DFT results

derived from r2SCAN and from the RPA on formation and cohesion (on r2SCAN's orbitals) gives YMoN3 (space group R3c) a random-phase approximation energy of formation relative to the DFT value of 0.183 eV/atom.
r²SCAN predicts that B2 ScAl (space group Pm-3m) has a volumetric mass density of 3.12 g/cc, an energy above the lowest-energy combination of other phases of 6 meV atom⁻¹, a cohesive energy (E_coh) of 4.28 eV/atom and a Fermi-level density of states of 0.36 per eV per atom.